Computed values

We ran r2SCAN+rVV10 on monoclinic Li₃Pb₂USe₆ [C2/m] and found that its energy of formation is -1.15 eV/atom.

When NaFeO2 [P41212] is calculated with r2SCAN+U, the field gradient Vzz (Na) is -1.25 ×10²¹ V/m², the field gradient's asymmetry (Na) is 0.91, the quadrupole coupling size (Na) is 3.15 MHz, the highest NQR line (Na) is 1.78 MHz, the field gradient Vzz (Fe) is 1.85 ×10²¹ V/m² and the field gradient's asymmetry (Fe) is 0.25.

We ran r2SCAN+rVV10 shifted to the HSE06 gap on orthorhombic BaSnS₃ [Pnma] and found that its calculated onset above band gap is 0.40 eV, its onset of direct absorption at 10 per μm is 2.98 eV, its direct absorption at 589 nm is 1.1 per μm and its efficiency of an ideal solar cell 0.5 μm thick by direct absorption is 17.3 %.

When V4FeNi15 [P4/mmm] is calculated with r²SCAN, the volume is 10.9 Å³/atom.

When orthorhombic Zr₃PdPt₂Zn₂In [Amm2] is calculated with r²SCAN, the calculated band gap is 0.00 eV.

We ran r²SCAN on VNi12Al3 [P4/mmm] and found that its states at the Fermi level is 0.52 per eV per atom.

We ran r²SCAN on monoclinic LaYbAl₃O₇ [P2₁] and found that its electrons per atom (filled shells, La 5d) is 1.1, its band centre from the Fermi level (filled shells, La 5d) is -7.14 eV, its electrons per atom (filled shells, La 4f) is 0.2, its band centre from the Fermi level (filled shells, La 4f) is -6.05 eV, its electrons per atom (filled shells, Yb 5d) is 0.8 and its band centre from the Fermi level (filled shells, Yb 5d) is -6.93 eV.

We ran r²SCAN on monoclinic Li₃TmBi₂Se₆ [C2/m] and found that its mean electron mass is 0.43 m_e.

When monoclinic LiTl₂PaSe₄ [P2/m] is calculated with r2SCAN+rVV10, the nearest neighbours (Pa–Se) is 2.68 Å, the nearest neighbours (Li–Se) is 2.75 Å and the nearest neighbours (Tl–Se) is 3.24 Å.

When Pt2Bi3 [R-3c] is calculated with r2SCAN+rVV10, the mean Bader basin volume (Pt) is 23.9 Å³ and the mean Bader basin volume (Bi) is 26.7 Å³.

We ran r²SCAN on monoclinic Li₃Ce₂AgS₆ [C2/m] and found that its volume is 20.3 Å³/atom.

We ran r²SCAN on hexagonal VRuB [P6̄2m] (remark: metallic, and in good metals electrons carry most of the heat) and found that its bulk over shear modulus is 1.71, its longitudinal sound speed is 7.91 km/s, its transverse sound speed is 4.53 km/s, its mean sound speed is 5.04 km/s, its Debye temperature is 680 K and its minimum lattice thermal conductivity is 1.9 W/(m K).